First-principles data

Sc:Hf0.5Zr0.5O2 in the antipolar Pbca phase, 6.25 cation% Sc, with compensating V_O on 1.56% of O sites, ε_xx = ε_yy = -2% referred to the polar phase's (001) plane, this phase's own lowest-energy orientation, one SQS realization, Hf15Zr15Sc2O63 by r2SCAN+rVV10 (remark: not checked against measurements) → energy relative to the polar Pca21 film -45.6 meV per formula unit
the gas-phase oxidative addition Ru(CH3)Cp(CO) + SiH2Cl2 → Ru(SiH2Cl)(CH3)CpCl(CO) by transition-state theory with Eckart tunneling on r2SCAN-D4//ωB97X-D3(BJ) (remark: the same calculation in ωB97M-V missed its lab check on rates; part of the path wasn't followed, so the barrier may be higher; overstated, as the saddle lies below the reactants; may be far slower at low pressure; the pair may be trapped as a complex) → log10 of the rate constant in cm³ molecule⁻¹ s⁻¹ (100 °C, high-pressure limit) -9.9, log10 of the rate constant in cm³ molecule⁻¹ s⁻¹ (200 °C, high-pressure limit) -11.0, log10 of the rate constant in cm³ molecule⁻¹ s⁻¹ (300 °C, high-pressure limit) -11.8, log10 of the rate constant in cm³ molecule⁻¹ s⁻¹ (400 °C, high-pressure limit) -12.4
In-Ga-Zn oxide (amorphous, 4:2:3 metal atomic ratio), O atom (bonded to 2 In and 2 Zn; 3.14 Å from the defect) at an O vacancy holding one H (charge +1; as H on metal; the missing O was bonded to 3 In and 1 Zn; nearest metals In at 1.9 Å, Zn at 2.0 Å, In at 2.5 Å, In at 3.1 Å and Zn at 3.5 Å) by HSE06 on r2SCAN geometries (remark: such values missed their lab check; a learned potential made the glass) → quadrupole coupling C_Q of ¹⁷O 2.92 MHz
an isolated pair of neutral Lu and Tl atoms, lowest electronic state found, head-on collision, by centre-of-mass energy by scalar-relativistic ωB97M-V (remark: not checked against measurements) → distance of closest approach (at 300 eV) 1.014 Å, distance of closest approach (at 1000 eV) 0.773 Å, distance of closest approach (at 3000 eV) 0.585 Å
Ru(EtCp)2 adsorbed on fluorinated wurtzite ZnO(10-10), with 11.9 F per nm², adsorbed without dissociation, 0.50/nm² by HSE06-D3//r2SCAN+rVV10 (remark: not checked against measurements; the surface is metastable, as it has a lower form; a bond of the surface opens) → adsorption energy (negative if bound) -1.48 eV
wurtzite GaN (space group P6_3mc), silver interstitial migration, path: the lowest for long-range travel within one plane, charge +1 by r2SCAN (remark: a rival form or path lies close; not checked against measurements) → migration volume (positive if pressure raises the barrier) 0.2 Å³, slope of the migration barrier with tensile biaxial strain in the (001) plane -57 meV/%, slope of the migration barrier with tensile strain under uniaxial stress along [100] (minimum over orientations) -25 meV/%, slope of the migration barrier with tensile strain under uniaxial stress along [100] (maximum over orientations) -8 meV/%
breaking of the silicon-hydrogen bond in Si(GeH3)F2-H (a molecular model of SiGe) by the F⁻ ion in water, 3 added explicit waters, c(etchant) = 1 mol/L, associative path instead of the lowest path located by LC-ωPBE-D3(BJ)/SMD//B3LYP-D4 (remark: this method missed its lab check; rough, as a constrained structure stands in for a saddle) → Gibbs energy barrier at 25 °C (largest rise from the reactants or any minimum reached first) 87.0 kJ/mol
amorphous SiOCN (hydrogen content 11 at.%, cell composition Si40O40N18C10H14), one H2 molecule, lowest-energy solute site in one amorphous cell, centred 2.33 Å from the nearest atom of the solute-free host, minimum solute–host separation r(H–H) = 2.34 Å by rev-vdW-DF2 on r2SCAN+rVV10 geometries (remark: not checked against measurements; the glass is a bond-switching model) → solution energy (from the free gas, negative if bound) -0.15 eV
spinel CuRh2S4 (space group Fd-3m), cell and coordinates from the r²SCAN meta-GGA by r2SCAN → mean Fermi velocity 1.87 ×10⁵ m/s
step in which adsorbed SiH4 and adsorbed Cl react to give adsorbed SiH3 and adsorbed HCl on Si/Ti-terminated Ti5Si3(0001) by RPBE//rev-vdW-DF2 (remark: its magnetic state may differ from rev-vdW-DF2's; the program warned about an electronic state) → activation barrier from the separately adsorbed reactants 2.88 eV
OH/H-terminated Si(100)-(2×1) (one of each per dimer, all OH on the same side of the dimer row), surface O atom (bonded to H and Si, and to Hf of the adsorbate; donating an H bond to O; level with the adsorbate-free surface's top heavy atom) beside intact adsorbed HfBr4, areal coverage of 0.85 per square nanometer by HSE06 ΔSCF on r2SCAN+rVV10 geometries (remark: its lab check passed, but had no case like this) → core-level O 1s binding energy (from the vacuum level of the adsorbate-free surface, calibrated to one measured line) 537.23 eV
elementary step AlH(CH3)2Br* + ScBr2* → AlH(CH3)Br* + Sc(CH3)Br2* on Al/Sc-terminated Al3Sc(111) by harmonic transition-state theory on RPBE//rev-vdW-DF2 (remark: the saddle is only one stage's, and another may be higher; DFT didn't follow the whole path) → log10 of the forward rate constant in s⁻¹ (200 °C, per site at unit coverages) 3.2, log10 of the forward rate constant in s⁻¹ (300 °C, per site at unit coverages) 4.8, log10 of the forward rate constant in s⁻¹ (400 °C, per site at unit coverages) 6.0, log10 of the backward rate constant in s⁻¹ (300 °C, per site at unit coverages) 4.5